spinel zinc indate in Fd-3m, #227 by PBEsol → mass density 6.72 g/cm^3, signed distance to the hull of all other phases (positive above) 32 meV atom⁻¹
BeZn15Ge16P32 in I-4, #82 by r2SCAN → calculated Eg 1.43 eV
bismuth-I by r2SCAN → calculated Eg 0.00 eV; vs experiment: smallest direct gap 0.01 eV (0 K, L-point gap of a semimetal, indirect band overlap)
hafnium titanium carbide Hf2Ti3C4 in C2/m, #12, (001) face by r2SCAN → surface energy σ 2.34 J m-2
barium magnesium phosphide BaMg2P2 in P-3m1, #164, (10-11) face by r2SCAN+rVV10 → E_vac − E_CBM (semilocal DFT) 2.32 eV, semi-local DFT ionization potential (IP) 3.76 eV
Ru2TiGe in Fm-3m, (100) surface by r2SCAN+rVV10 → surface energy σ 3.22 J m-2
Si19Te8 in R3c, #161 by HSE06 → calculated Eg 1.41 eV
HoTeI in Pmmn by r2SCAN+D4 → ΔEf -1.65 eV per atom